When Cr3Mo2O12 (Pbcn) is calculated with r2SCAN meta-GGA, the K0 is 61 GPa.

When tetragonal Rb4NaIn2TaSe8 (P4_2/nmc, tetragonal) is calculated with r2SCAN+rVV10, the K0 is 23 GPa.

We ran r2SCAN meta-GGA on hexagonal Hf3HgC2 (P6_3/mmc, hexagonal) and found that its K0 is 165 GPa.

When triclinic KTl3Bi2O2(BO3)2 (P1, triclinic) is calculated with r2SCAN meta-GGA, the K0 is 20 GPa.

We ran r2SCAN meta-GGA on monoclinic Al2W3N6 (Cm, monoclinic) and found that its K0 is 269 GPa.

When monoclinic La5Ni2Pd2In (P2/m, monoclinic) is calculated with r2SCAN meta-GGA, the K0 is 61 GPa.

When Ba2Sc3Sn2O2 (I4/mmm) is calculated with r2SCAN meta-GGA, the K0 is 65 GPa.

When CaCu5-type SrCu5 is calculated with r2SCAN meta-GGA, the K0 is 93 GPa.

When MgAl2ON2HF (P-3m1) is calculated with r2SCAN+rVV10, the K0 is 67 GPa.